First-principles data

When BaAs4O6S (P6/mmm) is calculated with rev-vdW-DF2, the magnetic moment is 0.00 μB/atom.

When rhombohedral TbNiAl4Ge2 (R-3m) is calculated with DFT-r2SCAN (remark: 4f moments left out), the magnetic moment is 0.00 μB/atom.

When Li6BaAu (R-3m) is calculated with DFT-r2SCAN, the magnetic moment is 0.09 μB/atom.

We ran r²SCAN+rVV10 on KGeCl3 (R-3) and found that its magnetic moment is 0.00 μB/atom.